First-principles data

* LiGa(SeO4)2 (No. 12): DFT-r2SCAN average partial charge on lithium by Bader partitioning 0.92 e, average partial charge on gallium by Bader partitioning 2.10 e, average partial charge on selenium by Bader partitioning 3.01 e, average partial charge on oxygen by Bader partitioning -1.13 e
* Zn3Ga2Cr12S24 (I-4m2): DFT-r2SCAN conduction-band density-of-states effective mass 0.30 m₀, N_c at 300 K 4.1e+18 cm⁻³, energy separation to the next conduction band of the same spin 0.41 eV, ΔE from CBM to opposite-spin CBM 0.33 eV, hole effective mass 5.1 m₀, hole DOS effective mass 5.4 m₀
* Fe2PtCu (No. 123): DFT-r2SCAN PDOS(E_F) of iron 3d orbitals per eV per atom of Fe 0.67, PDOS(E_F) of platinum 5d orbitals per eV per atom of Pt 0.21, PDOS(E_F) of copper 3d orbitals per eV per atom of Cu 0.16
* Y3Zn2Ga7 (No. 65): DFT-r2SCAN rigidity modulus 53.4 GPa, elastic modulus 131 GPa, Poisson's coefficient ν 0.23, density ρ 6.40 g cm⁻³, bulk modulus −V(∂P/∂V) 80.1 GPa, universal elastic anisotropy index 0.08
* Ba2PtGe3 (No. 69): DFT-r2SCAN lightness in the CIE L*a*b* color space 68, CIELAB red-green coordinate a* 1, yellowness (b*) -3, CIE 1976 a,b chroma 3
* MnFeRh6 (No. 123): DFT-r2SCAN spectral reflectance R(λ) at 450 nm 71 %, spectral reflectance R(λ) at 550 nm 75 %, spectral reflectance R(λ) at 633 nm 76 %, spectral reflectance R(λ) at 650 nm 76 %
* ScAg2Ga2 (No. 166): DFT-r2SCAN formation enthalpy -0.24 eV/atom
* NiThF6 (No. 225): r2SCAN+U average on-site plus induced spin moment μ_s per Ni 2 μ_B
* C22H14O (No. 2): r2SCAN+rVV10 electron occupation of the 2p subshell per carbon atom 2.8, carbon 2p band centre (filled states only, valence band top at zero) -4.97 eV, electron occupation of the 1s subshell per hydrogen atom 0.7, hydrogen 1s band centre (filled states only, valence band top at zero) -6.08 eV, electron occupation of the 2p subshell per oxygen atom 4.2, oxygen 2p band centre (filled states only, valence band top at zero) -5.82 eV
* Sr3Au4In4 (No. 71): DFT-r2SCAN unscreened Drude plasma energy 3.92 eV, minimum unscreened plasma energy over polarizations 3.53 eV, lowest-energy plasmon 11.17 eV, localised surface plasmon Q factor (−ε_1/ε_2) for 633 nm light 0.35, percentage of solar radiation absorbed by an opaque slab 38 %, visible light transmittance of a 10 nm film 32 %
* BaW16O42(P2O7)2 (No. 12): r2SCAN+U unscreened Drude plasma energy 2.41 eV, minimum unscreened plasma energy over polarizations 0.10 eV, lowest-energy plasmon 1.46 eV, photon-energy span of the clear window above the plasmon 2.13 eV, percentage of solar radiation absorbed by an opaque slab 61 %, visible light transmittance of a 10 nm film 98 %
* Hf2C (R-3m): DFT-r2SCAN spectral reflectance R(λ) at 450 nm 36 %, spectral reflectance R(λ) at 550 nm 43 %, spectral reflectance R(λ) at 633 nm 52 %, spectral reflectance R(λ) at 650 nm 52 %
* Sr3Mg2In7 (No. 166): DFT-r2SCAN Re ε_r at 633 nm wavelength -11, Im(ε) at 633 nm 18
* LaAuAl4Ge2 (R-3m): DFT-r2SCAN electron occupation of the 3p subshell per aluminum atom 2.0, occupied Al 3p band centre relative to E_F -4.38 eV, electron occupation of the 4s subshell per germanium atom 1.3, occupied Ge 4s band centre relative to E_F -9.13 eV, electron occupation of the 4p subshell per germanium atom 3.1, occupied Ge 4p band centre relative to E_F -3.15 eV
* ZrPd6Ga (P4/mmm): DFT-r2SCAN (remark: metallic, and in good metals electrons carry most of the heat) Pugh's ductility index (B/G) 2.61, longitudinal acoustic velocity 5.00 km s⁻¹, shear sound velocity 2.52 km s⁻¹, v_m 2.82 km s⁻¹, Debye temperature 338 K, glass limit of κ_lat 0.90 W/mK
* Ca3Cu3Ga8 (No. 71): DFT-r2SCAN wavelength of the reflectance dip 620 nm, minimum reflectance of the dip 58 %